DFT results

Compound & Case & Functional & Remark & Result \\
\hline
a shorted capacitor of wurtzite GaN (0001) between Ti-ended TiN(111) electrodes & 8 cation planes thick, rock-salt TiN strained to fit the film, abrupt single-domain model & PBEsol on r2SCAN+rVV10 geometries & not checked against measurements; the electrode is strained by up to 6.6%; carriers spilled into the film in r2SCAN+rVV10, so barriers and fields reflect a pinned band edge, not the interface & out-of-plane internal field E_int in the film (positive if parallel to the polarization) 3.3 MV/cm \\
short-circuited IrAl(110)/ZrO2(001)/IrAl(110) capacitor with a ferroelectric Pca2_1 film & 8 cation layers, mismatch taken up by straining the CsCl-type IrAl, abrupt interfaces, no domain walls, P = 0 taken at cubic fluorite & TASK on r2SCAN+rVV10 geometries & not checked against measurements; sensitive to the k-mesh & out-of-plane internal field E_int in the film (positive if parallel to the polarization) 0.8 MV/cm \\
a shorted capacitor of tetragonal (P4mm) PbTiO3 (001) between Ir-ended IrAl(001) electrodes & 17 cation planes thick, ending in PbO, CsCl-type IrAl strained to fit the film, abrupt single-domain model & RPBE on r2SCAN+rVV10 geometries & not checked against measurements; the electrode is strained by up to 8.3%; sensitive to the k-mesh & out-of-plane internal field E_int in the film (positive if parallel to the polarization) -0.1 MV/cm \\
short-circuited SrIrO3/PbTiO3/SrIrO3 (001) capacitor with a tetragonal P4mm film and IrO2-terminated electrodes & ferroelectric thickness 17 cation layers, PbO terminal planes, cubic perovskite SrIrO3 contacts strained to match the film, ideally abrupt interfaces, one domain & LDA on r2SCAN+rVV10 geometries & not checked against measurements; a band edge is near the Fermi level in r2SCAN+rVV10, so carriers may spill into the film & out-of-plane internal field E_int in the film (positive if parallel to the polarization) -2.9 MV/cm \\
Ti/o-Hf0.5Zr0.5O2/Ti stack in short circuit ((111)-oriented Pca2_1 film, (0001)-oriented metal) & 6-cation-layer ordered-alloy film, hcp Ti coherently strained to it, single domain, atomically abrupt interfaces, cubic fluorite as the polarization reference & TASK on r2SCAN+rVV10 geometries & not checked against measurements; the electrode is strained by up to 7.9%; an electrode reconstructed & out-of-plane internal field E_int in the film (positive if parallel to the polarization) 1.2 MV/cm \\
orthorhombic (Pca2_1) Hf0.5Zr0.5O2(001) ferroelectric capacitor with N-terminated MoN(0001) electrodes at zero bias & ferroelectric: ordered alloy, 8 cation layers, single domain, electrodes: NiAs-type MoN strained to the ferroelectric, interfaces: abrupt, polarization reference: cubic fluorite & PBEsol in Quantum ESPRESSO on r2SCAN+rVV10 geometries & not checked against measurements; the electrode is strained by up to 8.1%; an electrode reconstructed & out-of-plane internal field E_int in the film (positive if parallel to the polarization) 1.9 MV/cm \\
short-circuited Ru(0001)/wurtzite ZnO(0001)/Ru(0001) capacitor & 8 cation planes thick, hcp Ru strained to fit the film, abrupt single-domain model & RPBE on r2SCAN+rVV10 geometries & not checked against measurements; carriers spilled into the film in r2SCAN+rVV10, so barriers and fields reflect a pinned band edge, not the interface & out-of-plane internal field E_int in the film (positive if parallel to the polarization) 5.3 MV/cm \\
CoAl(001)/BaTiO3(001)/CoAl(001) capacitor (P4mm film, Co-terminated electrodes) under short-circuit boundary conditions & 17 cation-containing layers, TiO2 facing the electrodes, CoAl of CsCl type strained into registry with the film, atomically abrupt, monodomain & r2SCAN+rVV10 & not checked against measurements; carriers spilled into the film in r2SCAN+rVV10, so barriers and fields reflect a pinned band edge, not the interface & out-of-plane internal field E_int in the film (positive if parallel to the polarization) -1.8 MV/cm \\
Mo/o-Hf0.5Zr0.5O2/Mo stack in short circuit ((001)-oriented Pca2_1 film, (110)-oriented metal) & 10 cation layers thick, ordered alloy, bcc Mo strained to match the film, abrupt interfaces, single domain, polarization referenced to cubic fluorite & r2SCAN+rVV10 & not checked against measurements & out-of-plane internal field E_int in the film (positive if parallel to the polarization) -0.9 MV/cm \\
short-circuited Ir(001)/KNbO3(001)/Ir(001) capacitor with a tetragonal P4mm film & 17 cation planes thick, ending in KO, fcc Ir strained to fit the film, abrupt single-domain model & PBEsol on r2SCAN+rVV10 geometries & not checked against measurements; carriers spilled into the film in r2SCAN+rVV10, so barriers and fields reflect a pinned band edge, not the interface & out-of-plane internal field E_int in the film (positive if parallel to the polarization) -1.5 MV/cm \\
short-circuited Pt(001)/PbTiO3(001)/Pt(001) capacitor with a tetragonal P4mm film & 17 cation planes thick, ending in PbO, fcc Pt strained to fit the film, abrupt single-domain model, with Ca in place of all the outermost cations at its top interface, polarized away from the top interface & RPBE on r2SCAN+rVV10 geometries & not checked against measurements & out-of-plane internal field E_int in the film (positive if parallel to the polarization) -1.4 MV/cm \\
a shorted capacitor of wurtzite Al0.75Sc0.25N (0001) between Hf(0001) electrodes & 8 cation planes thick, ordered alloy with zigzag chains of the rarer cation, hcp Hf strained to fit the film, single domain & TASK on r2SCAN+rVV10 geometries & not checked against measurements; an interface reacted & out-of-plane internal field E_int in the film (positive if parallel to the polarization) 5.0 MV/cm \\
short-circuited metal-insulator-metal stack (metal: Nb(110), insulator: wurtzite Al0.67Sc0.33N(0001)) & 8-cation-plane alloy film, zigzag-chain minority-cation order, Nb (bcc) strained to match, abrupt contacts, single-domain state & PBEsol on r2SCAN+rVV10 geometries & not checked against measurements; the electrode is strained by up to 5.1% & out-of-plane internal field E_int in the film (positive if parallel to the polarization) 0.5 MV/cm \\
short-circuited SrVO3/PbTiO3/SrVO3 (001) capacitor with a tetragonal P4mm film and VO2-terminated electrodes & ferroelectric thickness 17 cation layers, PbO terminal planes, cubic perovskite SrVO3 contacts strained to match the film, ideally abrupt interfaces, one domain & r2SCAN+rVV10 & not checked against measurements; carriers spilled into the film in r2SCAN+rVV10, so barriers and fields reflect a pinned band edge, not the interface & out-of-plane internal field E_int in the film (positive if parallel to the polarization) -3.5 MV/cm \\
a shorted capacitor of wurtzite Al0.86Sc0.14N (0001) between Mo(111) electrodes & 8 cation planes thick, ordered alloy with zigzag chains of the rarer cation, bcc Mo strained to fit the film, abrupt single-domain model & LDA on r2SCAN+rVV10 geometries & not checked against measurements; the electrode is strained by up to 5.8% & out-of-plane internal field E_int in the film (positive if parallel to the polarization) -1.4 MV/cm \\
wurtzite-structured AlN(0001) thin film with tungsten-terminated WN(0001) top and bottom electrodes shorted together & film thickness 8 cation planes, NiAs-structured WN strained in-plane to match the film, atomically sharp interfaces, single-domain state & PBEsol on r2SCAN+rVV10 geometries & not checked against measurements & out-of-plane internal field E_int in the film (positive if parallel to the polarization) 4.1 MV/cm \\
orthorhombic (Pca2_1) Hf0.5Zr0.5O2(001) ferroelectric capacitor with Ti-terminated TiN(111) electrodes at zero bias & thickness 8 cation planes, ordered alloy, NaCl-type TiN strained to the film, abrupt single-domain model, cubic fluorite as the polarization reference, top interface with 1/6 additional O per outermost cation, polarization down (away from the top) & RPBE on r2SCAN+rVV10 geometries & not checked against measurements; the film became distorted at an interface & out-of-plane internal field E_int in the film (positive if parallel to the polarization) -1.3 MV/cm \\
short-circuited Al(111)/Hf0.5Zr0.5O2(111)/Al(111) capacitor with the film in the ferroelectric Pca2_1 phase & 6 cation layers, ordered cation arrangement, fcc aluminum pseudomorphic to the film, single ferroelectric domain, abrupt junctions, P relative to centrosymmetric cubic fluorite & LDA on r2SCAN+rVV10 geometries & not checked against measurements & out-of-plane internal field E_int in the film (positive if parallel to the polarization) 0.7 MV/cm \\
short-circuited metal-insulator-metal stack (metal: W(110), insulator: wurtzite AlN(0001)) & single-domain slab with 6 cation planes, bcc tungsten strained to fit it, atomically abrupt interfaces & RPBE on r2SCAN+rVV10 geometries & not checked against measurements; the film is so thin that its interfaces distort its middle & out-of-plane internal field E_int in the film (positive if parallel to the polarization) 6.9 MV/cm \\
a shorted capacitor of wurtzite Al0.67Sc0.33N (0001) between Re(0001) electrodes & 8 cation planes thick, ordered alloy with zigzag chains of the rarer cation, hcp Re strained to fit the film, abrupt single-domain model & PBEsol on r2SCAN+rVV10 geometries & not checked against measurements & out-of-plane internal field E_int in the film (positive if parallel to the polarization) 0.7 MV/cm \\
a shorted capacitor of tetragonal (P4mm) KNbO3 (001) between Pd(001) electrodes & 17 cation planes thick, ending in NbO2, fcc Pd strained to fit the film, abrupt single-domain model & r2SCAN+rVV10 & not checked against measurements; sensitive to the k-mesh; carriers spilled into the film in r2SCAN+rVV10, so barriers and fields reflect a pinned band edge, not the interface & out-of-plane internal field E_int in the film (positive if parallel to the polarization) -1.2 MV/cm \\
short-circuited Ru(0001)/wurtzite AlN(0001)/Ru(0001) capacitor & 6 cation planes thick, hcp Ru strained to fit the film, abrupt single-domain model & PBEsol on r2SCAN+rVV10 geometries & not checked against measurements; the film is so thin that its interfaces distort its middle; sensitive to the k-mesh & out-of-plane internal field E_int in the film (positive if parallel to the polarization) 1.5 MV/cm \\
short-circuited metal-insulator-metal stack (metal: Pt(001), insulator: wurtzite Al0.67Sc0.33N(0001)) & thickness 8 cation planes, cation-ordered alloy (zigzag chains of the less abundant cation), fcc-Pt strained in plane to the ferroelectric, atomically sharp interfaces, monodomain & LDA on r2SCAN+rVV10 geometries & not checked against measurements; the electrode is strained by up to 5.8% & out-of-plane internal field E_int in the film (positive if parallel to the polarization) 1.0 MV/cm \\
TiN(111)/t-HfO2(100)/TiN(111) capacitor (P42/nmc film, Ti-terminated electrodes) under short-circuit boundary conditions & 8 cation planes thick, clamped to the polar phase's lattice, pseudocubic indices, fourfold axis in the plane along the polar phase's long axis, rock-salt TiN strained to fit the film, abrupt single-domain model & RPBE on r2SCAN+rVV10 geometries & not checked against measurements & magnitude of the normal component of the electric field within the film 0.0 MV/cm \\
a shorted capacitor of tetragonal (P4mm) BaTiO3 (001) between Ru-ended RuAl(001) electrodes & 17 cation planes thick, ending in BaO, CsCl-type RuAl strained to fit the film, abrupt single-domain model & r2SCAN+rVV10 & not checked against measurements; the electrode is strained by up to 5.9%; carriers spilled into the film in r2SCAN+rVV10, so barriers and fields reflect a pinned band edge, not the interface & out-of-plane internal field E_int in the film (positive if parallel to the polarization) -0.7 MV/cm \\
shorted thin-film capacitor of wurtzite-structured GaN(0001) with Si-terminated CoSi2(111) as top and bottom electrodes & single-domain ferroelectric 8 cation planes thick, misfit taken up by straining fluorite-type CoSi2, abrupt interfaces & r2SCAN+rVV10 & not checked against measurements; an electrode reconstructed; a band edge is near the Fermi level in r2SCAN+rVV10, so carriers may spill into the film & out-of-plane internal field E_int in the film (positive if parallel to the polarization) 5.1 MV/cm \\
Ru/o-Hf0.5Zr0.5O2/Ru stack in short circuit ((111)-oriented Pca2_1 film, (0001)-oriented metal) & 6-cation-layer ordered-alloy film, hcp Ru coherently strained to it, single domain, atomically abrupt interfaces, cubic fluorite as the polarization reference & TASK on r2SCAN+rVV10 geometries & not checked against measurements & out-of-plane internal field E_int in the film (positive if parallel to the polarization) 1.5 MV/cm \\
wurtzite-structured Al0.67Sc0.33N(0001) thin film with nitrogen-terminated WN(0001) top and bottom electrodes shorted together & single-domain ordered alloy film of 8 cation planes, less abundant cation in zigzag chains, atomically sharp contacts to NiAs-type WN strained to the film & r2SCAN+rVV10 & not checked against measurements; an electrode reconstructed; a band edge is near the Fermi level in r2SCAN+rVV10, so carriers may spill into the film & out-of-plane internal field E_int in the film (positive if parallel to the polarization) 2.2 MV/cm \\
a shorted capacitor of wurtzite AlN (0001) between Hf(0001) electrodes & 8 cation planes thick, hcp Hf strained to fit the film, single domain & RPBE on r2SCAN+rVV10 geometries & not checked against measurements; an interface reacted & out-of-plane internal field E_int in the film (positive if parallel to the polarization) 2.3 MV/cm \\
Cu/o-HfO2/Cu stack in short circuit ((001)-oriented Pca2_1 film, (111)-oriented metal) & 8 cation monolayers, single-domain state, abrupt contacts to face-centred cubic Cu strained onto the film, P defined relative to centrosymmetric cubic fluorite & r2SCAN+rVV10 & not checked against measurements; the electrode is strained by up to 5.3% & out-of-plane internal field E_int in the film (positive if parallel to the polarization) 1.4 MV/cm \\
shorted thin-film capacitor of wurtzite-structured Al0.67Sc0.33N(0001) with N-terminated HfN(111) as top and bottom electrodes & monodomain ordered-alloy ferroelectric (zigzag minority-cation chains) 8 cation layers thick, B1 HfN constrained to its in-plane lattice, abrupt interfaces & r2SCAN+rVV10 & not checked against measurements; an electrode reconstructed & out-of-plane internal field E_int in the film (positive if parallel to the polarization) -4.8 MV/cm \\
a shorted capacitor of tetragonal (P4mm) BaTiO3 (001) between SrO-ended SrRuO3(001) electrodes & 17 cation planes thick, ending in TiO2, cubic perovskite SrRuO3 strained to fit the film, abrupt single-domain model, with Zr in place of all the outermost cations at its top interface, polarized away from the top interface & RPBE on r2SCAN+rVV10 geometries & not checked against measurements; a band edge is near the Fermi level in r2SCAN+rVV10, so carriers may spill into the film & out-of-plane internal field E_int in the film (positive if parallel to the polarization) -1.7 MV/cm \\